Computed values

rock-salt ScSb (space group Fm-3m), (110) surface, 10.2 Å film
functional: DFT (LDA)
surface energy γ: 1.31 J m-2